First-principles data

Calculations on a freestanding (010)-oriented Hf₀.₅Zr₀.₅O₂ thin film 6 cation layers thick, cut from the ferroelectric orthorhombic Pca2_1 phase (polar axis c, Hf and Zr in alternate planes, with 2 HCl taken up on each face per 27 Å² cell) with HSE06 on r2SCAN+rVV10 geometries (remark: not checked against measurements; sensitive to the arrangement of H; the k-mesh can miss a band edge) yield a depth of the bulk conduction band minimum below the mean vacuum level of the two faces of 3.81 eV.

With one-shot HSE06 on r2SCAN+rVV10 orbitals and geometries, we obtain for a free-standing (110) film of 7 cation layers cut from polar orthorhombic (Pca21) HfO2 (polar axis c, bare) (remark: not checked against measurements; the k-mesh can miss a band edge) an electron affinity (EA) from the bulk conduction band minimum, higher-vacuum-level face of 0.85 eV and an electron affinity E_vac − EC (bulk EC, lower of the two faces' vacuum levels) of 0.73 eV.

With r2SCAN+rVV10, we obtain for a free-standing (001) film of 6 cation layers cut from monoclinic (P21/c) ZrO2 (with 3 H2O taken up on each face per 27 Å² cell) (remark: not checked against measurements; some molecules are loosely bound and turn easily; sensitive to the arrangement of H; the k-mesh can miss a band edge) an electron affinity (EA) from the bulk conduction band minimum, higher-vacuum-level face of 2.95 eV and an electron affinity E_vac − EC (bulk EC, lower of the two faces' vacuum levels) of 1.99 eV.